formula	space group	system	theory	electronic density of states near the Fermi level (within about 0.4 eV) [states/eV per atom]	highest spin magnetic moment among all atomic sites [μ_B]
Ba6Re2N6O	R-3, #148	-1.6% equibiaxial strain in (0001)	SOGGA	0.552	0.000